DFT results

formula & space group & theory & remark & result \\
\hline
Fr$_{4}$CuBr$_{3}$ & Cmmm & HSE06 & - & atomic volume 53 A^3/atom \\
Y$_{2}$AsBi & P4/mmm & SevenNet-0 (machine-learned potential) & - & c$_{44}$ 13.76 GPa; Poisson's ratio (Voigt–Reuss–Hill average) 0.333; speed of sound (longitudinal, polycrystalline) 3.861 km s⁻¹; v$_{t}$ (polycrystal) 1.933 km s⁻¹; elastic Debye temperature θ$_{D}$ 210.8 K \\
Cr2AlC MAX phase & P63/mmc & r2SCAN & - & formation energy per atom -0.1 eV atom⁻¹ \\
EuPt$_{4}$Ag & F-43m & PET-OMat-S (machine-learned potential) & not the ground state; without LO-TO splitting & highest Γ-point phonon frequency 221 1/cm \\